First-principles data

GGA-PBE gives the monoclinic HfO$_{2}$ (001) surface (P2$_{1}$/c) (10.5 Å thick film) a surface formation energy of 1.37 J/m².
LDA predicts that the IrPt$_{3}$ (110) surface (P4/mmm) (7.9 Å thick film) (remark: doubtful: it includes the strain energy of another functional's geometry) has a surface formation energy of 2.60 J/m².
r2SCAN+D3(BJ) predicts that a sheet of SnSTe (P3m1) (2 layers) has a work function of 5.02 eV.
GGA-PBE predicts that an indium-on-germanium substitution in Sc$_{2}$Ge$_{2}$Te$_{5}$ (P$\bar{3}$m1) (1 of 8 replaced) (remark: doubtful: it includes the strain energy of another functional's geometry) has an energy of substitution of -0.23 eV.